According to HSE06, an O vacancy in amorphous In-Ga-Zn oxide (In:Ga:Zn = 10:1:1) (177-atom sample no. 1) (remark: a learned potential made the glass; not checked against measurements; the RPA puts such levels lower in energy) has an E_CBM − ε(+2/0), each charge state in its own ground-state site of -0.53 eV.

According to r2SCAN+rVV10, a freestanding (101)-oriented Hf0.5Zr0.5O2 thin film 8 cation layers thick, cut from the ferroelectric orthorhombic Pca2_1 phase (polar axis c, Hf and Zr in alternate planes, with 1 × (O replaced by N on the positive face and O replaced by F on the negative face) per 37 Å² cell) (remark: not checked against measurements) has a mean bond length of N bound to 4 cations (inside the film) of 2.15 Å and a mean Bader charge of N bound to 4 cations (inside the film) of -1.65 e.

At the HSE06//r2SCAN+rVV10 level, the removal of one surface atom as MgCl2(g) on hydroxylated MgO(111), with 13.1 bridging OH per nm², after replacing 9.8 OH per nm² by Cl (0.92 nm² cell) (remark: not checked against measurements; a rebuilt layer, which a real surface needn't reach; an upper bound; this coverage is unstable against its neighbours, or a lower structure was missed) shows a ΔE_removal at the most favorable site found, with any ligands drawn from the surface of 1.76 eV.

According to HSE06-D3(BJ)//r2SCAN+rVV10, the reaction O-H* + Hf(OtBu)4 → O-Hf(OtBu)3* + tBuOH (Hf(OtBu)4 = tetrakis(tert-butoxo)hafnium) on β-Si3N4(0001) with 6.0 OH/nm² and 6.0 NH/nm² (1.50 nm² cell) (remark: r2SCAN+rVV10 missed its lab check on barriers; the slab has a lower form) has a barrier height measured from the adsorbed state of 0.42 eV and a transition-state energy referenced to the reactants at infinite separation of -0.66 eV.